| formula | case | method | remark | result |
|---|---|---|---|---|
| a-SiO₂ with a surface OH coverage of 4.1 per nm² | reaction O-[C3H9Si]* + WCl5 → O-WCl4* + [C3H9Si]Cl at a full inhibitor layer of (dimethylamino)trimethylsilane (bound by SiMe3(NMe2) + H* → SiC3H9* + C2H7N; 2.8 per nm²), lateral cell area 1.45 nm², under 10 Pa of gas | transition-state theory on HSE06-D3(BJ)//r2SCAN+rVV10 | not checked against measurements; one patch of a glass that a learned potential made; the slab has a lower form; with estimated vibrations | Arrhenius activation energy of the reaction from the adsorbed state (400 °C) 2.01 eV; log10 of the rate constant of the reaction from the adsorbed state in s⁻¹ (400 °C) -2.5; log10 of the reverse rate constant in s⁻¹ (400 °C) 5.6; log10 of the reaction probability per collision (400 °C) -14.8 |
| H interstitial in amorphous InGaZnO₄ (cooling rate 270 K/ps) | sample #3, 168 atoms | DD-PBE0 | a learned potential made the glass; the activation energy is too high, to judge by measurements | long-range migration barrier from the deepest site (charge +1) 1.59 eV |
| bare tetragonal SrTiO3(001), TiO2-ended | etch step HBr(g) → Br (on 1 Ti) + H (on 1 O) (HBr splitting its H-Br bond, starting over Ti and O), 1.21 nm² cell | ωB97M-V//r2SCAN+rVV10 | not checked against measurements | reaction energy (from the separated reactants to the product) -1.98 eV |
| Ni(CO)₄* dissociation to Ni(CO)₃* + CO* on Ni-precovered NiAl(110) (Al/Ni termination, 22.4 Ni adatoms nm⁻²) | in-plane cell area 0.94 nm² | r2SCAN+rVV10//rev-vdW-DF2 | the same calculation in rev-vdW-DF2 missed its lab check on clean surfaces' barriers; may include the slab's own magnetism; it binds differently on the clean surface | energy of the transition state less that on the clean surface, both relative to the gas -2.37 eV |
| amorphous 10:1:1 indium-gallium-zinc oxide | In atom (bonded to 6 O; 2.96 Å from the defect) at interstitial H (charge -1; as H on metal; nearest metals In at 2.0 Å, In at 2.0 Å, In at 2.5 Å, In at 3.0 Å and Zn at 3.1 Å) | r2SCAN meta-GGA | not checked against measurements; a learned potential made the glass; usually not the lowest form at this charge; without the cell's charged background, about 0.2 eV higher per unit of positive charge; with the core hole its sign may differ | initial-state In 1s binding-energy shift (relative to its element's mean in the defect-free film) -0.18 eV; initial-state In 1s binding-energy shift (relative to the same atom without the defect) -0.04 eV |
| wurtzite GaN with Zn on 8.33% of the cation sites and Si on 8.33% of the cation sites | (0001) film at 0% biaxial strain, one quasi-random Ga40Zn4Si4N48 cell, single domain | r2SCAN meta-GGA | not checked against measurements | elastic constant C11 357 GPa; elastic constant C12 132 GPa; elastic constant C13 96 GPa; elastic constant C33 390 GPa; elastic constant C44 96 GPa |
| HCOO/Mo(321) | - | optB88-vdW//rev-vdW-DF2 | the same calculation in rev-vdW-DF2 missed its lab check | formation energy (against H2O(g), CH4(g) and H2(g)) -0.59 eV |
| monoclinic HfO₂ | F at an interstitial site paired with H at an interstitial site (Fᵢ–Hᵢ), C1-symmetric defect with net charge 0 | r2SCAN meta-GGA | - | bond length H-O (at the defect) 0.970 Å; distance H···O (to the nearest acceptor that the defect's H faces) 1.856 Å; bond length F-Hf (the shortest at the defect) 2.101 Å; net spin moment 0 μB |